Simulation summary

vdW-DF2 run on ordered Sn0.4Si0.6 (Cm, #8) finished: formation energy per atom = 0.17 eV atom⁻¹
GGA-PBEsol run on Tl2SCl6 (Fm-3m, #225) finished: formation energy per atom = -0.61 eV atom⁻¹
r2SCAN+D3(BJ) run on ZnAlInTiO6 (R3, #146) finished: formation energy per atom = -2.58 eV atom⁻¹
r2SCAN meta-GGA run on Na2CdSnSe3S (P1, #1) finished: formation energy per atom = -0.91 eV atom⁻¹
GGA-PBEsol run on Y2ScAg3 (P4/mmm, #123) finished: formation energy per atom = -0.33 eV atom⁻¹
PET-OMat-S (machine-learned potential) run on HfRu2Cd (P4/mmm, #123) finished: formation energy per atom = -0.16 eV atom⁻¹
HSE06 hybrid DFT run on ScRhAgAu (Pmmm) (remark: doubtful: it includes the strain energy of another functional's geometry) finished: formation energy per atom = -0.65 eV atom⁻¹
HSE06 hybrid DFT run on Cr6S (P-31m) finished: formation energy per atom = 1.35 eV atom⁻¹